Computed values

## Ba3 Cr1 N3 (No. 176), (0001) slab, t$_{film}$ = 5.4 Å
hybrid DFT (HSE06) results
theoretical smallest valence-to-conduction band gap at the same k-point: 0.588 eV